First-principles data

With HSE06, we obtain for the O_As–Sn_Ga pair in zincblende AsGa (charge +1, spin 1/2, about C3v symmetry, nucleus: Sn with 3 As at 2.61 Å and 1 O at 2.97 Å, part of the defect and with the most spin) (remark: this charge is never the stable one; the isotropic part lacks core polarization) a principal ¹¹⁹Sn hyperfine coupling constant of smallest magnitude of -4430 MHz, a ¹¹⁹Sn hyperfine A-tensor eigenvalue with the second-largest absolute value of -4430 MHz and a largest-magnitude principal value of the ¹¹⁹Sn hyperfine tensor of -5415 MHz.
Calculations on Co on Sn's site in rutile SnO2 in P42/mnm (charge +1, spin 1, about C2v symmetry, nucleus: Sn with 6 O at 2.03 to 2.28 Å, 3.92 Å from the atom with the most spin, mean of 2 alike) with HSE06 (remark: the ground state is unsure; the isotropic part lacks core polarization) yield a principal ¹¹⁹Sn hyperfine coupling constant of smallest magnitude of 32.7 MHz, a ¹¹⁹Sn hyperfine A-tensor eigenvalue with the second-largest absolute value of 34.9 MHz and a largest-magnitude principal value of the ¹¹⁹Sn hyperfine tensor of 41.0 MHz.